We ran LAK on Ge<sub>5</sub>S<sub>2</sub>SeTe<sub>2</sub> in I4mm and found that its reflectance (589 nm) is 56.67 %, its real part of the complex refractive index at 589 nm is 3.889, its optical extinction coefficient at a wavelength of 589 nm is 3.464, its real part of the complex refractive index at 193 nm is 0.923 and its optical extinction coefficient at a wavelength of 193 nm is 2.056. We ran HSE on LiCoC<sub>2</sub>O<sub>6</sub> in R-3 and found that its calculated E<sub>g</sub> is 4.31 eV.